Simulation summary

## Br$_{8}$K$_{3}$Mn$_{2}$Tl (P$\bar{3}$m1)
r2SCAN+U+rVV10 results
conduction-band effective mass: 2.70 m₀

## CsTiF4 (P4/nmm)
r2SCAN+U results
conduction-band effective mass: 32.00 m₀

## C$_{4}$H$_{2}$N$_{3}$O$_{4}$Rb (P2$_{1}$/c)
r2SCAN+rVV10 results
conduction-band effective mass: 4.00 m₀

## Na$_{2}$Se$_{2}$Zn (Ibam)
r²SCAN results
conduction-band effective mass: 0.22 m₀

## Ba4TiIr2O10 (Cmc21)
r²SCAN results
conduction-band effective mass: 9.70 m₀

## N$_{2}$NdPr (R$\bar{3}$m)
r²SCAN results
conduction-band effective mass: 0.11 m₀

## K5CuPoO2 (P4/mmm)
r2SCAN+rVV10 results
conduction-band effective mass: 0.94 m₀

## InS$_{3}$YZn (Cmcm)
r²SCAN results
conduction-band effective mass: 0.79 m₀

## Cl$_{4}$FeKLi (P2$_{1}$)
r2SCAN+U+rVV10 results
conduction-band effective mass: 9.70 m₀

## H$_{4}$SeY$_{2}$ (R$\bar{3}$m)
r²SCAN results
conduction-band effective mass: 0.58 m₀

## Br$_{6}$K$_{2}$Pt (C2/m)
r2SCAN+rVV10 results
conduction-band effective mass: 0.60 m₀

## ClFINp (R3m)
r2SCAN+rVV10 results
conduction-band effective mass: 49.00 m₀

## AcMnO$_{6}$Te (Cc)
r2SCAN+U results
conduction-band effective mass: 4.90 m₀

## K3BiP2S8 (P212121)
r2SCAN+rVV10 results
conduction-band effective mass: 1.60 m₀

## Cs$_{2}$V$_{2}$O$_{6}$·H$_{2}$O (Pbcm)
r²SCAN results
conduction-band effective mass: 7.60 m₀

## NaLiMn2Br6 (R3)
r2SCAN+U+rVV10 results
conduction-band effective mass: 1.70 m₀